## Bi2SeTe2, 2D form
r2SCAN+D3(BJ) results
remark: doubtful
electron affinity: 4.73 eV

## SnSi2Ge3 (space group Imm2, No. 44)
PET-MAD-S 1.6 (machine-learned potential) results
average volume per atom: 23.6 Å^3/atom

## SrAl4 (space group I4/mmm, No. 139)
PET-OMAD-S (machine-learned potential) results
average volume per atom: 21.7 Å^3/atom

## Li2TaNbO6 (space group R3, No. 146)
SevenNet-0 (machine-learned potential) results
average volume per atom: 11.0 Å^3/atom

## molybdenum(IV) selenide, 2D form, two layers, turned 180°, Se over Mo
HSE06@PBE results
computed min. direct gap: 2.069 eV

## SnGe3S2TeSe (space group Pm, No. 6), 2 + 2 superlattice
LDA results
remark: doubtful: the gap is so narrow that the bands may be inverted
me*: 0.18 mₑ

## Ti2Pt2GeSi (space group P-4m2, No. 115)
LDA results
average volume per atom: 16.7 Å^3/atom

## AlInGa2Sb4 (space group P222, No. 16), 1 + 1 superlattice
r2SCAN results
ΔEf: 0.06 eV atom⁻¹

## Co2NiPdSi3Ge (space group Pm, No. 6), 2 + 2 superlattice
PBEsol results
electronic DOS in a window of about ±0.4 eV centered on the Fermi energy: 0.384 states/eV per atom

## Sn4TeSeS6 (space group C2, No. 5), 1 + 1 superlattice
PET-OMat-S+D3(BJ) (machine-learned potential) results
remark: doubtful: it relaxed to a cell whose proportions differ from the given one's by over 8%
Voigt–Reuss–Hill shear modulus: 11.44 GPa
modulus of elasticity (Hill average): 28.35 GPa
Poisson's ratio (Hill): 0.239
polycrystalline P-wave velocity: 2.796 km/s
polycrystalline transverse sound velocity: 1.637 km/s
θD from elastic constants: 177.3 K

## BaSrZrSnO6 (space group Pmm2), 2 + 2 superlattice
PBE results
average volume per atom: 14.6 Å^3/atom

## MoTe2, sheet, two layers, turned 180°, Te over Te
HSE06@PBE results
computed band gap Eg: 1.51 eV

## lead dibromide, 2D form, two layers, parallel, Br over Br
r2SCAN+rVV10 results
ionization potential (IP): 7.26 eV

## Pd2Ni2SeSTe2 (space group P3m1, No. 156), 2 + 2 superlattice
WC results
electronic DOS in a window of about ±0.4 eV centered on the Fermi energy: 0.610 states/eV per atom

## InGaAl4P2As4 (space group Pmm2, No. 25), 2 + 2 superlattice
LDA results
reciprocal of the direction-averaged inverse hole effective mass: 0.191 mₑ

## GeSi2C3 (space group P63mc)
HSE06 results
computed band gap Eg: 2.81 eV